HSE06, harmonic run on Magnéli phase V₅O₉ finished: zero-point energy by HSE06 = 76.0 meV per atom, lowest phonon among the waves that double the cell (negative if imaginary) by HSE06 = 83 cm⁻¹, top of the phonon spectrum by HSE06 = 908 cm⁻¹, mean force constant of O by HSE06 = 230 N/m, mean frequency of O's phonons by HSE06 = 460 cm⁻¹
HSE06, harmonic run on chromium dioxide (CrO₂) (Pnma) finished: zero-point energy by HSE06 = 81.2 meV per atom, lowest phonon among the waves that double the cell (negative if imaginary) by HSE06 = 55 cm⁻¹, top of the phonon spectrum by HSE06 = 817 cm⁻¹, root-mean-square displacement of O along one axis at 0 K by HSE06 = 0.0504 Å, mean force constant of O by HSE06 = 254 N/m, root-mean-square displacement of O along one axis at 298 K by HSE06 = 0.068 Å
HSE06, harmonic run on CuFeO₃ (R3̄) finished: zero-point energy by HSE06 = 68.8 meV per atom, lowest phonon among the waves that double the cell (negative if imaginary) by HSE06 = 132 cm⁻¹, top of the phonon spectrum by HSE06 = 663 cm⁻¹, root-mean-square displacement of O along one axis at 0 K by HSE06 = 0.0519 Å, mean force constant of O by HSE06 = 204 N/m, root-mean-square displacement of O along one axis at 298 K by HSE06 = 0.068 Å